When Bi1 Cu1 Te2 in R3m is calculated with PET-MAD-S 1.6 (machine-learned potential), the ΔH_f is 0.0 eV atom⁻¹. When Bi1 Cu1 Te2 (phase not stated) is measured, the formation enthalpy is -61.3 kJ/mol (298 K, EMF).
When O6 Pb1 Sr2 Ti1 in P4/mmm is calculated with MS2 (remark: doubtful: it includes the strain energy of another functional's geometry), the ΔH_f is -2.5 eV atom⁻¹.